Crystal & Space group & Case & Functional & Remark & Result \\
\hline
barium-doped ZrO$_{2}$ in the polar Pca2_1 phase, Ba on 3.12% of cation sites with compensating V_O on 1.56% of O sites & - & (111) epitaxial film, -1% biaxial strain, alloy modeled by one Zr$_{31}$BaO$_{63}$ SQS & GGA-PBEsol & not checked against measurements & a 5.253 angstrom; b lattice parameter 5.034 angstrom; unit-cell edge c 5.077 angstrom \\
Mo(NH)I* dissociation to MoNI* and H* on the Mo/N termination of β-Mo$_{2}$N(001) & - & - & optB88-vdW//rev-vdW-DF2 & the same calculation in rev-vdW-DF2 missed its lab check; the program warned about an electronic state & reaction barrier measured from the adsorbed reactant 1.09 eV \\
Si0.5Ge0.5(100)-(2×1), with one H on each dimer atom & - & etch step (*Si)GeH3 + H(g) → *Si• + GeH4(g) (H• breaking the last Ge-Si back bond, from the Ge side; once the site has reacted with 2 H2), at a site where one Ge atom starts bonded to H at 1.53, H at 1.53, H at 1.54, Si at 2.39 Å, 1.22 nm² cell & r2SCAN+rVV10 & this method missed its lab check on barriers; no saddle was found; one random arrangement of the alloy; semilocal DFT tends to lower or remove radicals' barriers & forward activation energy, relative to the initial state (IS) 0.00 eV; max_(i<j) (E$_{j}$ − E$_{i}$) along the reaction path, including desorption 0.25 eV \\
amorphous oxide of In and Ga in the atomic ratio 1:1 & - & In atom (bonded to 4 O and 1 H; to 4 O without the defect; 2.30 Å from the defect) at interstitial H (charge -1; as H on metal; nearest metals In at 1.8 Å, Ga at 2.1 Å, In at 2.3 Å, Ga at 3.3 Å and In at 3.4 Å) & r²SCAN & such values missed their lab check, which had only other elements; a learned potential made the glass; usually not the lowest form at this charge; the sign means little, as η is near 1 & indium-115 quadrupolar coupling C_Q 227 MHz; electric field gradient asymmetry parameter 0.97 \\
Cl on O's site in amorphous Ga-Zn oxide (Ga:Zn = 2:1) & - & at an O site originally bonded to Ga at 1.87 Å, Ga at 1.90 Å, Ga at 1.94 Å & r²SCAN & a learned potential made the glass; not checked against measurements; one site in one model & (+1/-1) defect level below the bottom of the conduction band -0.38 eV \\
NbP & I4$_{1}$md & freestanding NW (wire axis ∥ [100], D = 0.78 nm), 10 atoms per unit cell, composition Nb$_{5}$P$_{5}$, T = 300 K, transport along the wire axis & r²SCAN & not checked against measurements & ballistic conductance 3.37 G₀; ballistic conductance per unit area 0.544 ×10¹⁵ S/m²; (G$_{bal}$/A)/(G$_{bal}$/A)_bulk 9.01; (σ/τ)/(σ/τ)_bulk at equal constant τ 7.67 \\
tetragonal GeO$_{2}$ & - & silicon-vacancy pair (Si$_\text{Ge}$–V$_\text{Ge}$), most favourable atomic arrangement for each defect charge & DD-r2SCAN & not checked against measurements & (-2/-3) defect level above the top of the valence band 2.51 eV; pressure coefficient of ε(-2/-3) − E$_{V}$ 8 meV/GPa; pressure coefficient of E$_{C}$ − ε(-2/-3) 44 meV/GPa \\
RhAl & Pm$\bar{3}$m & substitutional titanium impurity at the rhodium site & PBEsol + defect scattering theory & not checked against measurements; it's magnetic in only some functionals & residual resistivity per atomic percent in the dilute limit 33.2 μΩ cm per at.% \\
W(F) Σ3 (111)/[1$\bar{1}$0] symmetric tilt grain boundary, bcc W host with F at the boundary & - & one segregated atom for every 0.70 nm² of boundary & RPBE & the same calculation in r2SCAN missed its lab check & E$_{seg}$ at the most favorable segregation site, relative to a substitutional site in bulk W (negative if bound) -2.60 eV \\
Al$_{2}$O$_{3}$ glass & - & one He atom, transition state with closest guest–host pair He···O at 2.06 Å, in one cell's bottleneck, bounded by a ring of 6 Al plus 6 O and centred 1.7 Å from the nearest atom of the glass without the guest & r2SCAN+rVV10 & a learned potential made the glass & maximum guest harmonic frequency in the frozen-host approximation 740 cm⁻¹; 2nd highest harmonic normal-mode frequency of the gas species with the glass network fixed 520 cm⁻¹ \\
Ru(EtCp)2 adsorbed on Ru(10-15) & - & - & optB88-vdW//rev-vdW-DF2 & the same calculation in rev-vdW-DF2 missed its lab check & energy of adsorption (negative = exothermic) -2.86 eV; formation energy (reference species: Ru(s), CH$_{4}$(g), H$_{2}$(g)) 11.25 eV \\
free-standing fluorite (Fm-3m) CeO$_{2}$(110) slab with 3 cation layers & - & pristine surface & r2SCAN on r2SCAN+rVV10 geometries & not checked against measurements & surface energy (mean of both faces) 1.29 J m⁻²; energy relative to the bulk cubic (fluorite, Fm-3m) phase 1120.2 meV per cation; magnitude of the vacuum-level step across the film 0.00 eV \\
gaseous SiH(NCO)⁻ & - & doublet, anion of: hydrido(isocyanato)silicon & ωB97X-D3(BJ) & - & zero-point vibrational energy 0.522 eV; lowest harmonic frequency 90 cm⁻¹; max. harmonic vib. freq. 2350 cm⁻¹ \\
gas-phase dissociation nBuOH → nBu + OH & - & parent molecule: 1-butanol & B2GP-PLYP-D3(BJ)//ωB97X-D3(BJ) & not checked against measurements & bond dissociation energy (BDE) at 0 K 3.88 eV \\
bare anatase TiO2(101) & - & ordered monolayer of the amine C12H27N (R-NH2 → RNH2*, R = dodecyl), 5.17 molecules per nm², 2 per cell & rev-vdW-DF2 & this kind of calculation missed its lab check; such changes were mostly too negative & work function change upon coating (vacuum level shift, no band bending) -2.89 eV \\
the aqueous cleavage of the Si-N bond of Si(NH2)F2-N(SiH3)2 (a cluster model of silicon nitride) by HF2⁻ & - & 3 further explicit waters, etchant at 1 mol/L, associative path & ωB97M-V/SMD//B3LYP-D4 & this method missed its lab check & G(reactant complex) − G(separated reactants) at 25 °C 28.1 kJ/mol; Gibbs free energy of the first transition state (Si-F bond formation) relative to the separated reactants at 25 °C 29.8 kJ/mol; ΔG for forming the first intermediate, an adduct, from the separate reactants at 25 °C -6.1 kJ/mol; ΔG(TS2, 2 H transfers) vs. separated reactants at 25 °C 7.7 kJ/mol; second-intermediate free energy referenced to the free reactants (adduct, 25 °C) -34.2 kJ/mol; TS3 free energy referenced to the free reactants (Si-O bond making, 25 °C) -9.2 kJ/mol \\
clean Ge(001)-(2×1) & - & reaction SiHCl3(g) → SiCl3* + H* (dissociative adsorption) at the two atoms of one dimer (bare Ge and bare Ge), 2.56 nm² surface cell & HSE06-D3(BJ)//r2SCAN+rVV10 & r2SCAN+rVV10 missed its lab check on barriers & surface reaction barrier from the adsorbed reactant, E$_{act}$ 0.68 eV; E$_{TS}$ − E(separated reactants) 0.00 eV; reverse reaction barrier 1.94 eV; overall barrier height, largest energy difference between any state and a later, higher one 0.68 eV \\
amorphous InGaZnO$_{4}$ surface bearing 6.9 OH groups per nm² & - & reaction MoO2Cl2 → MoO2Cl* + Cl*, 1.16 nm² supercell & HSE06-D3(BJ)//r2SCAN+rVV10 & not checked against measurements; one patch of a glass that a learned potential made; the slab has a lower form & ΔE, separated reactants → adsorbed products -2.28 eV \\
Si(111), with one F on each top Si atom & - & etch step (*Si)3SiF + H2O(g) → (*Si)2SiF(OH) + *SiH (H2O breaking the Si-Si back bond), 1.15 nm² cell & transition-state theory on HSE06-D3(BJ)//r2SCAN+rVV10 & r2SCAN+rVV10 missed its lab check on barriers & log₁₀[r(1 Torr, 25 °C)/s⁻¹] for reaction from the gas phase (r per free site) -19.1; log₁₀[r(1 Torr, 250 °C)/s⁻¹] for reaction from the gas phase (r per free site) -10.0; log₁₀[r(1 Torr, 600 °C)/s⁻¹] for reaction from the gas phase (r per free site) -4.9; log10 of the rate constant in s⁻¹ for reaction from the adsorbed state at 25 °C -11.8 \\
wurtzite Al0.67Sc0.33N with Y on 8.33% of the cation sites & - & (0001) film at -2% biaxial strain, one quasi-random Al28Sc16Y4N48 cell, uniform polarization reversal through the layered hexagonal structure & GGA-PBEsol & not checked against measurements & ferroelectric switching energy barrier 288.0 meV per formula unit; reaction energy of polarization switching, E$_{final}$ − E$_{initial}$, without dopant rearrangement 5.5 meV per formula unit \\
polar orthorhombic (Pca21) Hf0.5Zr0.5O2 with Ti on 12.5% of the cation sites & - & stress-free, one quasi-random Hf14Zr14Ti4O64 cell, lowest unconstrained path found for polarization reversal in 32 formula units & r²SCAN & not checked against measurements; may be too low; the saddle is unconfirmed & ferroelectric switching energy barrier 23.6 meV per formula unit \\
reaction of Mo(acac)3* with O* on Mo(110) to give Mo(CH$_{3}$C(O)CC(CH$_{3}$)O)(acac)2* and OH* & - & acac: acetylacetonate & rev-vdW-DF2 & this method puts whole depositions too far uphill & ΔE$_{rxn}$ (species adsorbed separately) 0.80 eV \\
removal of one hydrogen atom from an isolated PH(OH) molecule to leave P(OH) & - & - & PBE0-D3(BJ)//ωB97X-D3(BJ) & not checked against measurements & bond dissociation energy (BDE) at 0 K 3.03 eV \\
4H-SiC & - & substitutional fluorine impurity at the carbon site, 4H polytype, hexagonal (h) C site, neutral, 1 unpaired electron, F relaxed off the site, averaged over directions & r2SCAN + T-matrix and Boltzmann transport & this method missed its lab check; leaves out scattering by the defect's spin or reorientation; may not be converged in the phonon mesh; rough, as it's largely extrapolated to long waves; rough, as a distortion around the defect is nearly unstable & phonon thermal conductivity at 300 K and a defect density of 1 × 10²¹ cm⁻³ 58.1 W m⁻¹ K⁻¹ \\
dissociative ionization of gaseous CF$_{3}$OCH$_{3}$ by electron impact to give CF$_{3}$O + CH$_{3}$⁺ + 2 e⁻ & - & parent molecule: methyl trifluoromethyl ether & B2GP-PLYP-D3(BJ)//ωB97X-D3(BJ) & this method's mean absolute error is over its lab check's limit & thermochemical threshold E$_{th}$(0 K) 13.82 eV \\
a-InGaZnO (In:Ga:Zn = 4:1:1) & - & In atom (neighbours O at 2.11, 2.13, 2.15, 2.18 and 2.19 Å; nearest metal In at 3.01 Å; 2.7 Å from the defect) at an O vacancy (charge +1; the missing O was bonded to 3 In; nearest metals In at 1.8 Å, In at 2.3 Å, In at 2.7 Å, In at 3.8 Å and In at 3.9 Å) & HSE06 on r2SCAN geometries & a learned potential made the glass; it may ionize in a larger cell; this form is never the stable one in HSE06 & atomic s spin population ρ$_{s}$ in the PAW sphere 0.007 electrons; l = 1 projected spin population in the atom's PAW augmentation sphere 0.005 electrons; net spin of d character in the atom's projector augmented-wave sphere 0.002 electrons \\
an O vacancy with added N near the interface of amorphous SiO2 on amorphous InGaZnO4 & - & 3.3 Å into the amorphous InGaZnO4 from interface 1 & r²SCAN & one site in one model; the glass itself may hold the carrier; the passivant doesn't stay bonded at the defect; includes a wider rearrangement of the stack; an unsure charge correction; its depth differs with its charge; the same calculation in HSE06 missed its lab check & (+4/+1) charge transition level above the VBM of amorphous InGaZnO$_{4}$ 1.16 eV \\
few-layer WSe$_{2}$ (N = 3, stacking order AbA BcB AbA) & - & atomic planes listed from the bottom, A/B/C for anions and a/b/c for cations & optB86b-vdW & not checked against measurements & lattice constant (fixed at the monolayer value) 3.297 angstrom; interlayer binding energy per van der Waals gap 24.75 meV/Å²; electrostatic potential step Δφ across the slab (vacuum above minus below) 0.0 mV; out-of-plane 2D polarisation (positive upwards) 0.000 pC/m \\
O interstitial in amorphous In-Ga-O (In:Ga = 1:2) & - & ε$_{F}$ at the CBM, chemical potential from ½O$_{2}$, site with a peroxo group for q = 0, binding Ga (1.83 Å) and In (2.26 Å) through one O, and two In (2.14, 2.45 Å) through the other & HISS & a learned potential made the glass; not checked against measurements, and a related check on crystals missed; a single hole may be bound too weakly; one site in one model; includes a lasting rearrangement of the glass & E$_{form}$, charge state -1 -0.24 eV \\
Si$_{3}$N$_{4}$ & - & silicon recoil atom, β-Si$_{3}$N$_{4}$ structure, PKA coordinated by 4 N, 182-atom supercell, 0 K, recoil direction [-0.23 -0.31 0.54 1], 41° from the direction to a bonded neighbor, impact parameter 0.8 Å with the N atom 3.8 Å ahead & r2SCAN molecular dynamics & not checked against measurements; from the kinematics of one head-on collision with a free atom & minimum incident Xe ion energy to transfer the threshold displacement energy (any surviving defect) 92.7 eV; electron beam energy threshold for any lasting displacement damage 471 keV \\
the reaction SiH* → H* + Si* on Si-terminated IrSi(011) (axes b < a < c) & - & - & r2SCAN+rVV10//rev-vdW-DF2 & not checked against measurements & ΔE$_{rxn}$ (species adsorbed separately) -0.16 eV \\
methylated amorphous SiO2 (a model of SiOCH), with 2.8 Si-CH3 and 1.4 OH per nm² & - & H2 adsorbed on a full inhibitor layer of hexafluoroacetylacetone (enol) (bound by Hhfac + OH* → C5HO2F6* + H2O; 0.7 per nm²), 1.45 nm² cell, gas at 10 Pa & transition-state theory on HSE06-D3(BJ)//r2SCAN+rVV10 & r2SCAN+rVV10 missed its lab check on layers' densities and losses; one patch of a glass that a learned potential made; the slab may have a lower form & log₁₀ of the equilibrium fractional surface coverage of the undissociated molecule at 250 °C, reactions excluded -7.2 \\